DFT results

We ran MACE-MPA-0+D3(BJ) (machine-learned potential) on an O substitutional on N (O$_{N}$) (site 3 of 3) in Ga$_2$Al$_2$N$_3$P (Pm) (1-in-12 replacement) and found that its energy of substitution is -1.67 eV.
When a F substitutional on N (F$_{N}$) in rock salt TiN (Fm$\bar{3}$m) (1-in-16 replacement) is calculated with SevenNet-0 (machine-learned potential), the energy of substitution is -0.17 eV.
We ran DFT (PBE) on a Sb substitutional on Sn (Sb$_{Sn}$) in SnGeSiN$_4$ (P2$_1$/m) (1-in-4 replacement) and found that its energy of substitution is 1.92 eV.
We ran DFT (PBE) on Cd substituting for In in InGa2AsSb2 (I-4m2) (1 in 5) (remark: doubtful: it includes the strain energy of another functional's geometry) and found that its energy of substitution is 0.43 eV.